Simulation summary

Calculations on the reaction N-H* + SiH4 → N-SiH3* + H2 on amorphous Si₃N₄ with surface densities of 4.3 NH₂ and 4.3 NH per nm² (surface cell area 1.16 nm², p = 10 Pa) with transition-state theory on rev-vdW-DF2//r2SCAN+rVV10 (remark: this method missed its lab check on sticking probabilities; its edge-sharing tetrahedra may be unusually reactive; one patch of a glass that a learned potential made; the saddle may be that of another motion; the slab has a lower form) yield a common logarithm of the net per-site reaction rate in s⁻¹ at 150 °C, competition from other reactions ignored of -13.2, a common logarithm of the net per-site reaction rate in s⁻¹ at 250 °C, competition from other reactions ignored of -10.5, a common logarithm of the net per-site reaction rate in s⁻¹ at 350 °C, competition from other reactions ignored of -8.7 and a common logarithm of the net per-site reaction rate in s⁻¹ at 450 °C, competition from other reactions ignored of -7.4. Calculations on the reaction MoO2Br* + H2 → MoHO2* + HBr on methylated amorphous SiO2 (a model of SiOCH), with 2.8 Si-CH3 and 1.4 OH per nm², carrying the product of O-H* + MoO2Br2 → O-MoO2Br* + HBr (1.45 nm² cell, gas at 10 Pa) with transition-state theory on r2SCAN+rVV10 (remark: not checked against measurements; one patch of a glass that a learned potential made; the slab may have a lower form) yield a common logarithm of the net per-site reaction rate in s⁻¹ at 150 °C, competition from other reactions ignored of -14.7, a common logarithm of the net per-site reaction rate in s⁻¹ at 250 °C, competition from other reactions ignored of -11.4, a common logarithm of the net per-site reaction rate in s⁻¹ at 350 °C, competition from other reactions ignored of -9.2 and a common logarithm of the net per-site reaction rate in s⁻¹ at 450 °C, competition from other reactions ignored of -7.6. Calculations on the reaction C4H9S* + H2O → BuSH + OH* at a full inhibitor layer of butanethiol (bound by BuSH → C4H9S* + ½ H2; 5.6 per nm²) on bare TiN(100) surface (surface cell area 1.78 nm², p = 10 Pa) with transition-state theory on rev-vdW-DF2//r2SCAN+rVV10 (remark: r2SCAN+rVV10 missed its lab check on layers' densities and losses; includes a rearrangement of the surface; the loss may only thin the layer) yield a common logarithm of the net per-site reaction rate in s⁻¹ at 150 °C, competition from other reactions ignored of 4.8, a common logarithm of the net per-site reaction rate in s⁻¹ at 250 °C, competition from other reactions ignored of 4.7, a common logarithm of the net per-site reaction rate in s⁻¹ at 350 °C, competition from other reactions ignored of 4.6 and a common logarithm of the net per-site reaction rate in s⁻¹ at 450 °C, competition from other reactions ignored of 4.4. With transition-state theory on r2SCAN+rVV10, we obtain for the reaction HfCl4 → HfCl3* + Cl* at a full inhibitor layer of trimethylamine (bound by NMe3 → C3H8N* + ½ H2; 3.2 per nm²), less one molecule per cell, on bare Ru(0001) (1.57 nm² cell, gas at 10 Pa) (remark: not checked against measurements; the product can fall back, so it assumes a further step that takes 1 s; with estimated vibrations) a common logarithm of the net per-site reaction rate in s⁻¹ at 150 °C, competition from other reactions ignored of -1.4, a common logarithm of the net per-site reaction rate in s⁻¹ at 250 °C, competition from other reactions ignored of -1.1 and a common logarithm of the net per-site reaction rate in s⁻¹ at 350 °C, competition from other reactions ignored of -0.8. Calculations on the reaction HfCp(NMe2)3 → Hf(C5H5)(NMe2)2* + NMe2* (HfCp(NMe2)3 = (cyclopentadienyl)tris(dimethylamido)hafnium) at a full inhibitor layer of hexanethiol (bound by HexSH → C6H13S* + ½ H2; 6.1 per nm²), less one molecule per cell, on clean W(110) surface (surface cell area 1.48 nm², p = 10 Pa) with transition-state theory on optB88-vdW//r2SCAN+rVV10 (remark: not checked against measurements; from a constrained structure, not a true saddle; the final products' energy is unknown; the inhibitors move aside, over an unknown barrier; the reference layer relaxed to a lower form; with estimated vibrations) yield a common logarithm of the net per-site reaction rate in s⁻¹ at 150 °C, competition from other reactions ignored of -110.3, a common logarithm of the net per-site reaction rate in s⁻¹ at 250 °C, competition from other reactions ignored of -90.6 and a common logarithm of the net per-site reaction rate in s⁻¹ at 350 °C, competition from other reactions ignored of -77.2. Calculations on the reaction [C6H5N]H* + Mo(NMe2)4 → [C6H5N]Mo(NMe2)3* + HNMe2 (Mo(NMe2)4 = tetrakis(dimethylamido)molybdenum) at a full inhibitor layer of aniline (bound by aniline + OH* → C6H6N* + H2O; 4.5 per nm²) on amorphous Al₂O₃ surface bearing 7.2 OH groups per nm² (surface cell area 1.11 nm², p = 10 Pa) with transition-state theory on r2SCAN+rVV10 (remark: not checked against measurements; from a constrained structure, not a true saddle; one patch of a glass that a learned potential made; the final products' energy is unknown; the slab has a lower form; with estimated vibrations) yield a common logarithm of the net per-site reaction rate in s⁻¹ at 150 °C, competition from other reactions ignored of -68.6, a common logarithm of the net per-site reaction rate in s⁻¹ at 250 °C, competition from other reactions ignored of -56.5 and a common logarithm of the net per-site reaction rate in s⁻¹ at 350 °C, competition from other reactions ignored of -48.3. Calculations on the reaction CoCp2 → C10H9Co* + H* (by C-H scission; CoCp2 = bis(cyclopentadienyl)cobalt) on clean Cu(111) surface (surface cell area 0.88 nm², p = 10 Pa) with transition-state theory on rev-vdW-DF2//r2SCAN+rVV10 (remark: this method missed its lab check on sticking probabilities; assumes that the H is carried off) yield a common logarithm of the net per-site reaction rate in s⁻¹ at 150 °C, competition from other reactions ignored of -0.6, a common logarithm of the net per-site reaction rate in s⁻¹ at 250 °C, competition from other reactions ignored of -0.7, a common logarithm of the net per-site reaction rate in s⁻¹ at 350 °C, competition from other reactions ignored of -0.8 and a common logarithm of the net per-site reaction rate in s⁻¹ at 450 °C, competition from other reactions ignored of -0.8. Calculations on the reaction O-H* + HfCp2Me2 → O-Hf(C5H5)2Me* + CH4 (HfCp2Me2 = bis(cyclopentadienyl)dimethylhafnium) at a full inhibitor layer of acetylacetone (enol) (bound by Hacac + OH* → C5H7O2* + H2O; 3.3 per nm²) on amorphous HfO₂ surface bearing 6.7 OH groups per nm² (surface cell area 1.19 nm², p = 10 Pa) with transition-state theory on rev-vdW-DF2//r2SCAN+rVV10 (remark: not checked against measurements; a spectator ligand has slipped on or left its metal; a surface atom is drawn up, over an unknown barrier; an unconfirmed saddle; one patch of a glass that a learned potential made; with estimated vibrations) yield a common logarithm of the net per-site reaction rate in s⁻¹ at 150 °C, competition from other reactions ignored of -22.6, a common logarithm of the net per-site reaction rate in s⁻¹ at 250 °C, competition from other reactions ignored of -18.8 and a common logarithm of the net per-site reaction rate in s⁻¹ at 350 °C, competition from other reactions ignored of -16.2.